Simulation summary

beta-gallium(III) oxide [No. 12], Zr(Ga)–Li(Ga) center, charge +1, spin 1, on the Ga site with 4 O at a mean 1.84 Å and the Ga site with 6 O at a mean 2.00 Å, about C1 symmetry, nucleus: Ga with 6 O at 1.93 to 2.06 Å, 2.01 Å from the atom with the most spin by DD-PBE0 on HSE06 geometries (remark: the isotropic part lacks core polarization) => Fermi contact term for ⁶⁹Ga -32.8 MHz, ⁶⁹Ga anisotropic hyperfine parameter b (A∥ = a + 2b) -0.46 MHz
gallium(III) nitride (GaN), Ir(Ga), charge -1, spin 3/2, about C3v symmetry, nucleus: Ga with 4 N at 1.90 to 1.96 Å, 3.19 Å from the atom with the most spin, mean of 6 alike by r2SCAN on HSE06 geometries (remark: the isotropic part lacks core polarization; in a test radical the isotropic part was over 25% off the all-electron value) => Fermi contact term for ⁶⁹Ga -1.88 MHz, ⁶⁹Ga anisotropic hyperfine parameter b (A∥ = a + 2b) 0.70 MHz
aluminum nitride (AlN), Ga(Al)–C(N) center, charge +1, spin 1, about C1 symmetry, nucleus: Ga with 3 N at 1.90 to 1.94 Å and 1 C at 2.00 Å, part of the defect, 2.0 Å from the atom with the most spin by PBEsol on HSE06 geometries (remark: the isotropic part lacks core polarization) => Fermi contact term for ⁶⁹Ga -61.5 MHz, ⁶⁹Ga anisotropic hyperfine parameter b (A∥ = a + 2b) 8.59 MHz
magnesia (MgO), H(i)–Ga(Mg) center, charge +1, spin 1/2, about C4v symmetry, nucleus: Ga with 1 H at 1.70 Å and 5 O at 1.85 to 2.12 Å, part of the defect, 1.7 Å from the atom with the most spin by r2SCAN on HSE06 geometries (remark: this charge is never the stable one; the isotropic part lacks core polarization; in a test radical the isotropic part was over 25% off the all-electron value) => Fermi contact term for ⁶⁹Ga 4169 MHz, ⁶⁹Ga anisotropic hyperfine parameter b (A∥ = a + 2b) 67.3 MHz
gallium(III) arsenide (GaAs), Os(Ga), charge 0, spin 1/2, about C3v symmetry, nucleus: Ga with 4 As at 2.45 Å, 8.09 Å from the atom with the most spin, mean of 3 alike by DD-PBE0 on HSE06 geometries (remark: sensitive to the k-mesh; the isotropic part lacks core polarization) => Fermi contact term for ⁶⁹Ga 40.6 MHz, ⁶⁹Ga anisotropic hyperfine parameter b (A∥ = a + 2b) 0.96 MHz
gallium(III) phosphide (GaP), H(i)–V(P) center, charge -1, spin 1/2, about Cs symmetry, nucleus: Ga with 1 H at 1.59 Å and 3 P at 2.35 to 2.38 Å, 3.75 Å from the atom with the most spin by HSE06 (remark: the isotropic part lacks core polarization) => Fermi contact term for ⁶⁹Ga 292 MHz, ⁶⁹Ga anisotropic hyperfine parameter b (A∥ = a + 2b) 14.0 MHz
theta-Al2O3 [C2/m], Ga on Al's site next to a vacancy of Al, charge -2, spin 1/2, on the Al site with 4 O at a mean 1.77 Å and the Al site with 4 O at a mean 1.77 Å, about C1 symmetry, nucleus: Ga with 4 O at 1.82 to 1.88 Å, part of the defect, 6.04 Å from the atom with the most spin by DD-PBE0 on HSE06 geometries (remark: the isotropic part lacks core polarization) => Fermi contact term for ⁶⁹Ga -0.06 MHz, ⁶⁹Ga anisotropic hyperfine parameter b (A∥ = a + 2b) 0.07 MHz
diamond cubic Si [Fd-3m], Au on Si's site next to Ga on Si's site, charge 0, spin 1, about C3v symmetry, nucleus: Ga with 3 Si at 2.39 Å and 1 Au at 2.66 Å, part of the defect, 2.66 Å from the atom with the most spin by PBEsol on HSE06 geometries (remark: the ground state is unsure; the isotropic part lacks core polarization) => Fermi contact term for ⁶⁹Ga -15.4 MHz, ⁶⁹Ga anisotropic hyperfine parameter b (A∥ = a + 2b) -2.24 MHz
IGZO (InGaZnO4) [No. 10], Mg(Zn)–Li(Zn) center, Ga and Zn ordered in rows, charge +1, spin 1, about Cs symmetry, nucleus: Ga with 4 O at 1.84 to 1.87 Å, 2.67 Å from the atom with the most spin, mean of 2 alike by PBEsol on HSE06 geometries (remark: the isotropic part lacks core polarization) => Fermi contact term for ⁶⁹Ga -11.7 MHz, ⁶⁹Ga anisotropic hyperfine parameter b (A∥ = a + 2b) 0.18 MHz